DFT results

Within GGA-PBE, Na4Ni2Mn3O10 (space group C2, monoclinic) is found to have an energy relative to competing phases of -4 meV/atom.
PrSiB3 (space group Cmmm, orthorhombic) was studied in GGA-PBE, where its D_calc equals 5.05 g/cm^3, its energy relative to competing phases equals 41 meV/atom and its DOS(E_F) equals 0.21 per eV per atom.
SrPtIn2 (space group Cmcm) was studied in GGA-PBE, where its average volume per atom equals 25.1 Å^3/atom.
Within GGA-PBE, Sc2IrAuSb2 (space group I-42d, tetragonal) is found to have an average volume per atom of 22.2 Å^3/atom.